First-principles data

We ran r²SCAN on the (11-20) surface of Si5CGe4 [R3m] (5.6 Å film) (remark: doubtful: it includes the strain energy of another functional's geometry) and found that its surface formation energy is 1.0 J m-2. When the (10-10) surface of LiMg2 [R32] (9.5 Å film) is calculated with PET-MAD-S 1.6 (machine-learned potential), the surface formation energy is 0.7 J m-2. We ran PET-MAD-S 1.6 (machine-learned potential) on Li₂HfF₆(101̄0) surface [P3̄1m] (8.6 Å thin film) and found that its surface formation energy is 0.4 J m-2. When the (110) surface of WP2 [C2/m] (8.7 Å film) is calculated with PBE (remark: doubtful: it includes the strain energy of another functional's geometry), the surface formation energy is 1.3 J m-2. We ran PW91 on the (110) surface of CoAuCuIn [F-43m] (6.4 Å film) (remark: doubtful: it includes the strain energy of another functional's geometry) and found that its surface formation energy is 0.8 J m-2. We ran revPBE on HfTiSi₂(010) surface [P2₁/m] (5.6 Å thin film) (remark: doubtful: it includes the strain energy of another functional's geometry) and found that its surface formation energy is 1.7 J m-2. We ran PBEsol on VSiC₂(112̄0) surface [R3m] (7.7 Å thin film) and found that its surface formation energy is 2.3 J m-2. We ran PET-OMat-S (machine-learned potential) on AgBiAsI(112̄0) surface [R3m] (10.4 Å thin film) (remark: doubtful: the cells may differ in a second way, such as a distortion that only some of them made, so their differences needn't come from the stated change) and found that its surface formation energy is 0.1 J m-2. We ran PBE on GeSb₂Te₄(101̄1) surface [R3̄m] (3.7 Å thin film) (remark: doubtful: it includes the strain energy of another functional's geometry) and found that its surface formation energy is 0.3 J m-2. We ran PBE on the (110) surface of MnAu2Al [Fm-3m] (9.0 Å film) and found that its surface formation energy is 1.0 J m-2. We ran r²SCAN+rVV10 on Ru₂CoNi₃Al₆(010) surface [Cmmm] (18.7 Å thin film) and found that its surface formation energy is 2.3 J m-2. As measured, the (110) surface of InP (F-43m) has a surface energy of 0.86 J/m² (single crystal, (110) face, indentation bend fracture). We ran PBEsol+D3 on InP(110) surface (8.4 Å thin film) (remark: doubtful: it includes the strain energy of another functional's geometry) and found that its surface formation energy is 0.8 J m-2. When cubic BP(110) surface (6.4 Å thin film) is calculated with r²SCAN+D3(BJ) (remark: doubtful: it includes the strain energy of another functional's geometry), the surface formation energy is 2.3 J m-2. We ran PET-OMat-S (machine-learned potential) on TaRuN(100) surface [P4/nmm] (7.6 Å thin film) and found that its surface formation energy is 2.5 J m-2. Measurements on TiO2 (rutile, P42/mnm) find a mean surface energy of 2.2 J/m² (anhydrous surface). When the (110) surface of rutile TiO2 [P42/mnm] (12.9 Å film) is calculated with PBEsol (remark: doubtful: it includes the strain energy of another functional's geometry), the surface formation energy is 0.6 J m-2. When the (11-20) surface of GaBP2 [P3m1] (7.0 Å film) is calculated with PBEsol, the surface formation energy is 0.6 J m-2.